DFT results

## W(110), with half a layer of O in threefold hollows (2×1), reaction MoO2Cl2 → MoO2Cl* + Cl* at a full inhibitor layer of (dimethylamino)trimethylsilane (bound by SiMe3(NMe2) → SiC3H9* + C2H6N*; 1.2 per nm²), less one molecule per cell,, 1.70 nm² cell
r2SCAN+rVV10 results
remark: not checked against measurements; from a constrained structure, not a true saddle
E$_{TS}$ relative to the separated reactants: -2.44 eV
TS energy on the inhibited surface relative to that on the uninhibited surface, each at its best site: -0.18 eV

## amorphous Si3N4 with 4.3 NH2 and 4.3 NH per nm², reaction Ru(tmm)(CO)3 → Ru(tmm)(CO)2* + CO (Ru(tmm)(CO)3 = tricarbonyl(trimethylenemethane)ruthenium) at a full inhibitor layer of pinacolborane (bound by HBpin + H* → BC6H12O2* + H2; 1.7 per nm²), less one molecule per cell,, 1.16 nm² cell
r2SCAN+rVV10 results
remark: not checked against measurements; its edge-sharing tetrahedra may be unusually reactive; one patch of a glass that a learned potential made; the slab has a lower form
energy of the adsorbed products relative to the separated reactants: 0.03 eV
overall reaction energy, separated reactants to separated products: 0.38 eV